First-principles data

| Formula | System | Functional | Remark | Areal number density of film Ti to electrode Al contacts [per nm²] | Shortest contact distance between film Ti and electrode Al atoms [Å] | Average length of interfacial contacts between Ti atoms of the film and Al atoms of the electrode [Å] |
|---|---|---|---|---|---|---|
| (001)-oriented ferroelectric PbTiO3 film (P4mm) sandwiched between short-circuited nickel-terminated NiAl(001) electrodes | 17 cation planes thick, ending in TiO2, CsCl-type NiAl strained to fit the film, abrupt single-domain model, at the interface that the polarization points toward | r2SCAN+rVV10 | not checked against measurements | 6.6 | 3.20 | 3.20 |